Task: estimate the r2SCAN meta-GGA result for ordered Rb₂Sr₂As₀.₅P₀.₅Bi [I4mm, tetragonal].
Answer: ΔH_f -0.9 eV/atom

Q: What does r2SCAN meta-GGA give for CsBaP [P4/nmm]?
A: The density ρ is 3.873 g/cm3, the nearest-neighbor distance averaged over all atoms is 3.301 angstrom, the length of lattice vector a is 5.617 angstrom, the unit-cell parameter c is 8.186 angstrom and the mean Ba-site bond distance (CN = 4) is 3.214 angstrom.

Q: What does MS1 give for MnFe2Ge3 [Cmmm]?
A: The net magnetic moment μ is 0.9 μB/atom.

Task: estimate the HSE06 hybrid DFT result for Ti₂As [P4/nmm, tetragonal].
Answer: calculated VBM–CBM gap 0.0 eV